Mg6IrPd2 in P-3m1, (0001) surface, 8.5 Å thick
functional: r²SCAN+SOC
calculated band gap: 0.00 eV

K2PbZrTe4 in P2/m, neutral Pb vacancy (V(Pb)), pure-element reservoirs, 32-atom supercell
functional: r²SCAN+rVV10
remark: doubtful
ΔEf: 2.66 eV

TiMo8 in I4/mmm, neutral Ti-on-Mo antisite (Ti(Mo)) (next to 6 Mo and 2 Ti), simulation box of 27 atoms
functional: rev-vdW-DF2
mean density of states in a window of roughly ±0.4 eV centred on EF: 0.628 states/eV per atom

CaCdPH in P63mc, (11-20) surface, 10.5 Å thick
functional: HSE06
calculated minimum vertical band gap: 2.128 eV

HfZr6N7 in C2/m
functional: r2SCAN
mean density of states in a window of roughly ±0.4 eV centred on EF: 0.307 states/eV per atom

FeCoPtNi in R3m
functional: r2SCAN
volume per atom: 12.5 Å³/atom

Sr2CeIrO6 in P21/c, (010) surface, 5.8 Å thick
functional: HSE06
maximum atom-resolved spin moment: 0.441 Bohr magnetons

CaLa3In8 in R3m
functional: r2SCAN
volume per atom: 27.2 Å³/atom

Ti3Pt2NiGe3 in Imm2
functional: HSE06
lattice parameter along the a axis: 4.114 angstrom
b-axis lattice constant: 12.34 angstrom
c-axis lattice parameter: 5.854 angstrom
density: 9.056 g/cm3
mean nearest-neighbour distance: 2.479 angstrom
mean nearest-neighbour (NN) distance of titanium for a coordination number of 10: 2.759 angstrom

MgLa2Y in P4mm, (110) surface, 10.4 Å film
functional: r²SCAN+D3(BJ)
γ_surf: 0.98 J m-2

HfNb2C3 in P-3m1
functional: MS-PBEl
mean density of states in a window of roughly ±0.2 eV centred on EF: 0.268 states/eV per atom

IrRh4, (110)-cut slab, roughly 8 Å in thickness, a {210} face of the cubic parent, outermost rhodium substituted with copper
functional: mBEEF
mean density of states in a window of roughly ±0.2 eV centred on EF: 1.127 states/eV per atom

BaRh2Cd in Pmmn
functional: r²SCAN+D3(BJ)
calculated band gap: 0.00 eV

Pt4SSe3Te4 in Pm
functional: rev-vdW-DF2
mean density of states in a window of roughly ±0.4 eV centred on EF: 0.349 states/eV per atom

V6RhPt in Pm-3, Fe dopant on a Rh site (Fe(Rh)), sublattice concentration 1/4
functional: TPSS
mean density of states in a window of roughly ±0.4 eV centred on EF: 1.090 states/eV per atom

Mg3RhAg2 in P-3m1, (10-10) surface, 7.8 Å thick
functional: r2SCAN
work function: 3.82 eV